Simulation summary

optB88-vdW//rev-vdW-DF2 gives SiHCl3* dissociating to SiCl3* + H* on Co/Si-terminated CoSi(100) at 0.6 iPr-dad/nm² (1.56 nm² cell, iPr-dad: 1,4-diisopropyl-1,4-diazabutadiene) (remark: the same calculation in rev-vdW-DF2 missed its lab check on clean surfaces' barriers; the clean surface's value is doubtful; the clean surface's cell may differ in width) a transition-state energy relative to that on the clean surface, both referenced to the gas phase of -0.50 eV. optB88-vdW//rev-vdW-DF2 gives the reaction Ni(CH2CHCH2)(Cp)* → Ni(cyclo[CCHCHCHCH])(CH2CHCH2)* + H* on Ni/Si-terminated NiSi(111) precovered with 7.8 Ni per nm² (surface cell area 1.16 nm²) (remark: the same calculation in rev-vdW-DF2 missed its lab check on clean surfaces' barriers; it binds differently on the clean surface) a transition-state energy relative to that on the clean surface, both referenced to the gas phase of -1.87 eV.